Calculations on Sr₂TiSnO₆ (I4/m, no. 87) with LDA yield a calculated lowest direct band-gap energy E_dir of 3.212 eV.